DFT results

transition-state theory on r2SCAN+rVV10 predicts that the reaction N-H* + Si2Cl6 → N-SiCl3* + SiHCl3 on amorphous Si3N4 with 4.3 NH2 and 4.3 NH per nm² (1.16 nm² cell, gas at 10 Pa) (remark: this method missed its lab check on sticking probabilities; a higher saddle may lie on the way; includes a surface proton's move; its edge-sharing tetrahedra may be unusually reactive; one patch of a glass that a learned potential made; the slab has a lower form; with estimated vibrations) has a log10(ν / s⁻¹) of the reaction out of the adsorbed state at 250 °C of 13.3 and a decadic logarithm of the rate coefficient in s⁻¹ for reaction out of the adsorbed state at 250 °C of 4.6. ωB97X-D3(BJ) predicts that the pre-reactive complex for MoOCl4 + cyclo-(OSiH2OSiH2OSiH2OSiH2) → MoO(OSiH2OSiH2OSiH2OSiH2Cl)Cl3 (gas phase) (singlet; second reactant: a molecular model of a siloxane ring of four Si; surface modeled: silica) has a r(Mo–Cl) of the scissile bond of 2.29 angstrom, a Mo-Cl Mayer bond order (bond broken by the reaction) of 1.05, a r(Si–O) of the scissile bond of 1.68 angstrom, a Si-O Mayer bond order (bond broken by the reaction) of 0.94, a d(Mo–O) for the bond formed by the reaction of 2.58 angstrom and a Mayer bond order of the Mo–O bond formed in the reaction of 0.15. DFT-r2SCAN gives the 96 O atoms in a-InGaZnO4 (cooling rate 3 K/ps) (quenched structure 4, no defects) (remark: not checked against measurements; a learned potential made the glass) a standard deviation of the initial-state O 1s core-level shift across atoms of 0.34 eV, a lowest O 1s binding energy relative to the mean over O atoms (initial state) of -0.72 eV and a maximum ΔEB(O 1s) (initial-state, relative to the atoms' mean) of 0.93 eV. RPBE//rev-vdW-DF2 predicts that the reaction CNC(CH3)NC* → CH3CNC* + CN* on Rh(111) (remark: not checked against measurements) has an energy of reaction with all species adsorbed separately of 1.54 eV. DD-PBE0 gives H_O (one H on an O site) in amorphous Ga2O3 (average over sites) (remark: a learned potential made the glass; not checked against measurements) a ΔE per H for filling the vacancy from H2(g), q = 0 (empty) → +1 (filled), EF = E_CBM (negative = favorable) of 0.74 eV and a ΔE per H for filling the vacancy from H2(g), q = +2 (empty) → +1 (filled), EF = E_CBM (negative = favorable) of -1.82 eV. RPBE ΔSCF on r2SCAN+rVV10 geometries gives a C atom (bonded to 2 H and 2 C; one of 2 alike) of intact adsorbed BuSH on pristine NiAl (110) facet (adsorbate coverage of 1.08 per nm²) (remark: its lab check passed, but had no case like this; the hole is probably overscreened in this small cell) a binding energy of the C 1s photoemission line (zero at the Fermi level, calibrated using one measured line) of 285.19 eV. r2SCAN+rVV10 gives a polar o-phase (Pca21) ZrO2 (111) film with 5 layers of metal ions and vacuum on both sides (polar axis [001], 1 added O (peroxo) per side per 46 Å² cell) (remark: not checked against measurements; it may have no barrier to the lower form; only metastable) an average bond length in cation layer 1 from the positive polar surface of 2.153 angstrom, an average bond length in cation layer 2 from the positive polar surface of 2.137 angstrom, an average bond length in cation layer 3 from the positive polar surface of 2.138 angstrom, an average bond length in cation layer 4 from the positive polar surface of 2.139 angstrom and an average bond length in cation layer 5 from the positive polar surface of 2.139 angstrom. optB88-vdW//r2SCAN+rVV10 gives the reaction Ru(EtCp)(NC4H4) → Ru(EtCp)* + NC4H4* (Ru(EtCp)(NC4H4) = (ethylcyclopentadienyl)(pyrrolyl)ruthenium) on bare C54-TiSi2(001) (1.57 nm² cell) (remark: r2SCAN+rVV10 missed its lab check on barriers; a higher saddle may lie on the way; the slab has a lower form) an ETS − E(separated reactants) of -3.85 eV. ωB97M-V//ωB97X-D3(BJ) predicts that GaF2(OH) → GaF2 + OH (gas phase) (remark: not checked against measurements) has a bond dissociation energy D_0 of 4.17 eV. r2SCAN ΔSCF on r2SCAN+rVV10 geometries predicts that an O atom (in C6H15O3Si; bonded to C and Si) of the adsorbed product of the step O-H* + Si(OEt)4 → O-Si(OEt)3* + EtOH on hydroxylated m-HfO2(-111) with terminal and bridging OH coverages of 2.3 and 2.3 nm⁻² (adsorbate coverage of 0.76 per nm²) (remark: not checked against measurements; the product may have lower forms) has a ΔEB(O 1s) relative to O bound to C and Si in gaseous Si(OC₂H₅)₄ of -1.14 eV, an initial-state part of the O 1s shift (relative to O bonded to C and Si in gaseous Si(OEt)4) of -0.19 eV and a final-state (screening) part of the O 1s shift (relative to O bonded to C and Si in gaseous Si(OEt)4) of -0.95 eV. r2SCAN+rVV10 predicts that wurtzite AlN with Y on 8.33% of the cation sites, with the dopants filling adjacent basal planes in turn (stress-free, Al44Y4N48 cell) (remark: this method missed its lab check) has a basal-plane high-frequency permittivity ε∞,11, 3 ∥ c of 4.53 and a high-frequency relative permittivity ε∞ along c of 4.60. PBE0-D3(BJ)//ωB97X-D3(BJ) gives the gas-phase dissociation Si(NMe2)(OH) → Si(NMe2) + OH (remark: not checked against measurements) a bond dissociation energy D_0 of 4.95 eV. DFT-PBEsol predicts that tetragonal P42/nmc ZrO2 co-doped with Y on 12.5% of cation sites and F on 6.25% of anion sites (relaxed lattice parameters and positions (zero stress), one Zr28Y4O60F4 SQS, no configurational averaging) (remark: not checked against measurements; the tetragonal cell is distorted, and is tetragonal only on average) has an orientationally averaged ε∞ of 5.26. B2GP-PLYP-D3(BJ)//ωB97X-D3(BJ) predicts that the gas-phase dissociative electron attachment e⁻ + FeO(OH) → Fe(OH) + O⁻ (remark: not checked against measurements; a ground state's spin is unsure) has a thermodynamic threshold (T = 0 K) of 3.08 eV. optB88-vdW//r2SCAN+rVV10 gives the reaction butanal → butanal* (bound by its C and its O) on a-MoO3 surface (4.1 OH nm⁻²) representing the native oxide of molybdenum (in-plane cell area 1.46 nm²) (remark: not checked against measurements; one patch of a glass that a learned potential made) a reaction energy with the products still adsorbed, referenced to the separated reactants of -0.68 eV. ωB97M-V/C-PCM//B3LYP-D4 predicts that the aqueous-phase scission of the Si–Si bond in SiH3-SiH3 (a molecular model of silicon) by HCl (3 additional explicit water molecules, 1 M preassociated etchant, direct pathway without adduct formation) (remark: this method missed its lab check) has a maximum Gibbs energy rise from the reactants or any minimum to a later transition state at 25 °C of 140.2 kJ/mol and a log10(k_Eyring/s⁻¹) per bond at 25 °C with 1 mol/L pre-associated etchant of -11.8. DFT-r2SCAN gives V_O near the orthorhombic Hf0.5Zr0.5O2(100)/amorphous SiO2 interface (depth into orthorhombic Hf0.5Zr0.5O2 from interface 1: 0.3 Å) (remark: one site in one model; the same calculation in HSE06 missed its lab check) a (+2/0) charge transition level above the VBM of orthorhombic Hf0.5Zr0.5O2 of 3.04 eV, a (0/-1) charge transition level above the VBM of orthorhombic Hf0.5Zr0.5O2 of 4.18 eV and a (-1/-2) charge transition level above the VBM of orthorhombic Hf0.5Zr0.5O2 of 4.27 eV. rev-vdW-DF2 predicts that the reaction NH3* + I* → NH2* + HI* on Ni-terminated δ-Ni2Si(100) (axes b < a < c) (remark: this method missed its lab check) has an activation energy Ea (reference: reactants adsorbed separately) of 1.98 eV. r2SCAN on r2SCAN+rVV10 geometries predicts that one NO molecule in Si44N62H26 model of a-SiN:H with 20% hydrogen content (at the bottleneck of one simulation cell, centered 1.28 Å from the nearest atom of the unperturbed glass, shortest guest–host contact O···H 2.04 Å) (remark: not checked against measurements; the glass is a bond-switching model; the search can miss sites where the gas takes an electron or reacts; for the intact gas, which may also react with the glass; the gas reacts beyond the saddle) has an energy barrier for permeation from the gas phase to the highest saddle point on the most favourable path through the glass of 2.88 eV and an energy barrier for diffusion along the easiest path through the glass (highest point minus lowest-energy site) of 3.10 eV. CCSD(T)//ωB97X-D3(BJ) gives gaseous Zr(NH2)2 (name: diamidozirconium) (remark: not checked against measurements) an E(neutral) − E(anion) at the anion's equilibrium geometry of 0.71 eV. r2SCAN+rVV10 predicts that one HF molecule in hydrogenated amorphous silicon carbonitride (a-SiCN:H, 39 at.% H, Si36N22C28H54 cell) (at rest in the deepest energy well of a single cell, centered 1.75 Å from the closest atom of the undisturbed matrix, with a closest contact of 1.49 Å between H and N) (remark: the glass is a bond-switching model; for the intact gas, which may also react with the glass) has a highest harmonic frequency of the guest (host atoms fixed) of 2220 cm⁻¹, a harmonic wavenumber ν̃ of the 2nd highest guest mode in a rigid glass matrix of 1150 cm⁻¹, a 3rd highest harmonic frequency from the guest-only partial Hessian of 1040 cm⁻¹, a 4th highest harmonic frequency of the guest (host atoms fixed) of 290 cm⁻¹, a 5th highest harmonic frequency of the guest (host atoms fixed) of 170 cm⁻¹ and a 6th highest harmonic frequency of the guest (host atoms fixed) of 70 cm⁻¹. DFT-r2SCAN predicts that a C_O-Ge_In pair in cubic indium oxide (charge +3, C1 symmetry, atom: the defect's C, with 2 O and 1 Ge as neighbours) has an Einstein frequency along the stiffest axis (all other atoms fixed) of 1181 cm⁻¹, a single-atom vibrational frequency along the axis of intermediate stiffness with all other atoms frozen of 1105 cm⁻¹ and a lowest principal Einstein frequency of the atom with the rest of the lattice held fixed of 579 cm⁻¹. LAK on r2SCAN geometries predicts that a Ga atom (bonded to 4 O; 3.46 Å from the defect) at interstitial H (charge -1; as H on metal; nearest metals In at 1.8 Å, In at 1.9 Å, Ga at 2.8 Å, In at 3.4 Å and Ga at 3.5 Å) in amorphous phase of In-Ga-Zn-O with 2:1:1 cation stoichiometry (remark: such values missed their lab check; a learned potential made the glass; usually not the lowest form at this charge) has a nuclear quadrupole coupling constant C_Q of ⁷¹Ga of -21.1 MHz. r2SCAN+rVV10 gives the reaction Al* + 3 F* + 3 SiI4(g) → Al vacancy + AlI3(g) + 3 SiFI3(g) at a top Al atom (originally bonded to 5 F) on five-coordinate site of α-AlF3(01-12) (1.92 nm² slab cell) (remark: this method missed its lab check on which materials etch) an energy of the overall reaction per atom removed of 4.94 eV. ωB97M-V//PBE0-D3(BJ) predicts that the gas-phase reaction Zr(iBu)(NMe2)3 → ZrH(NMe2)3 + Me2C=CH2 (remark: not checked against measurements) has a one-step enthalpy of the transition state relative to the reactants at 298 K of 119.9 kJ/mol, a Gibbs activation energy of the one-step reaction at 298 K and 1 bar of 123 kJ/mol, a Gibbs activation energy of the one-step reaction at 500 K and 1 bar of 124 kJ/mol and a Gibbs activation energy of the one-step reaction at 700 K and 1 bar of 125 kJ/mol. HSE06 (partly with r2SCAN force constants) + T-matrix and Boltzmann transport predicts that an Au_Zn center in zinc oxide (defect charge -1, Au in a relaxed off-site position, scattering by free carriers excluded, 1e20 defects per cm³, mean over crystal directions) (remark: the same calculation in r2SCAN missed its lab check on dopants that give free carriers; the defect's scattering is probably a little low) has a loss of lattice thermal conductivity (LTC) at 300 K of 52 % and a defect contribution to the thermal resistivity at 300 K of 20 m K/kW. transition-state theory on r2SCAN-D4//PBE0-D3(BJ) gives the gas-phase reaction SiF3(OMe) → SiHF3 + HCHO (remark: not checked against measurements) a log10 of the first-order rate coefficient at the high-pressure limit, in s⁻¹, at 200 °C of -22.9, a log10 of the first-order rate coefficient at the high-pressure limit, in s⁻¹, at 300 °C of -16.7 and a log10 of the first-order rate coefficient at the high-pressure limit, in s⁻¹, at 400 °C of -12.3. RPBE predicts that the Si vacancy on Si-terminated CuAl2-type Ta2Si(211) (ideal cut) (remark: the same calculation in r2SCAN missed its lab check on pure metals' adatoms; its lowest form is Ta vacancy plus Ta on Si's site; another, rearranged cut of this plane is lower; this ideal face wouldn't be stable in equilibrium) has an Em (∥ [-111]) of 2.39 eV, an Ea of diffusion ∥ [-111], formation energy included, stoichiometric crystal at 300 °C of 3.57 eV and a transition-state energy above the lowest-lying metastable state on the migration path along [-111] of 1.93 eV. DFT-r2SCAN gives a H_i center in α-quartz silica (charge -1, C1 symmetry, local vibrational mode: the 3rd highest of 3, in a phonon gap) (remark: its lab check passed, but had no case like this) an ω_harm of 998 cm⁻¹. r2SCAN+rVV10 gives antipolar orthorhombic (Pbca) Hf0.5Zr0.5O2 with Ce on 6.25% of the cation sites (clamped to the polar phase's (111) plane at +2% biaxial strain, in its own lowest orientation, one quasi-random Hf15Zr15Ce2O64 cell) a CN_eff(O) of 3.4 and an average bond distance of O to its bonded neighbors of 2.162 angstrom. HSE06 on r2SCAN geometries predicts that an In atom (bonded to 5 O at 2.11 to 2.28 Å) in amorphous In-Ga-Zn oxide (In:Ga:Zn = 3:1:2) (defect-free, quenched sample 4) (remark: such values missed their lab check, which had only other elements; a learned potential made the glass) has a ¹¹⁵In nuclear quadrupole coupling constant (C_Q) of 102 MHz. HSE06 ΔSCF on r2SCAN+rVV10 geometries predicts that a surface O atom (bonded to Ti, and to Hf of the adsorbate; accepting an H bond from O; 0.2 Å above the adsorbate-free surface's top heavy atom) beside reacted HfCp(NMe2)3 (turned into C11H24HfN3 (with H from the slab, on O)) on hydroxylated anatase TiO2(001) at a terminal OH coverage of 4.7 nm⁻² (adsorbate coverage of 0.78 per nm²) (remark: its lab check passed, but had no case like this; the real surface's full reconstruction is left out; other products may be lower) has an O 1s core-electron binding energy (CEBE) from the adsorbate-free substrate's vacuum level on a scale anchored to one measured line of 535.22 eV and an O 1s relative binding energy (substrate line set to zero) of -0.54 eV.